Simulation summary

Crystal  Space group  System  Theory  Linear thermal expansivity at room temperature by molecular dynamics using an interatomic potential corrected by density functional theory [10⁻⁶/K]
W$_{2}$CuTmO$_{8}$  P-1  temperature: 1200  PET-OMat corrected by r²SCAN, by classical dynamics at 300 K  2.5
Al$_{4}$Ba$_{3}$O$_{9}$  C2  temperature: 1200  PET-MAD corrected by r²SCAN, by classical dynamics at 300 K  9.5